Q: What does r2SCAN give for orthorhombic Sr₂ScMnO₅F [Pmmm, #47] (remark: not the ground state)?
A: The net moment is 0.31 μB/atom.

Q: What does PBE+U give for weberite-type Ag₂NiInF₇?
A: The net moment is 0.00 μB/atom.
When it is measured, the saturation moment per atom is 0.00255 μB (spontaneous moment, extrapolated to 0 K, magnetisation).